First-principles data

- amorphous InGaZnO4 (cooled at 270 K/ps), In atom (neighbours O at 2.04, 2.08, 2.08 and 2.09 Å; nearest metal In at 3.12 Å; 2.55 Å from the defect) at interstitial H (charge +1; as a hydroxyl; nearest metals Zn at 2.4 Å, In at 2.6 Å, Ga at 2.6 Å, In at 2.8 Å and In at 2.9 Å): LAK on r²SCAN geometries (remark: such values missed their lab check, which had only other elements; a learned potential made the glass) quadrupole coupling C_Q of ¹¹⁵In -246 MHz, field-gradient asymmetry η 0.50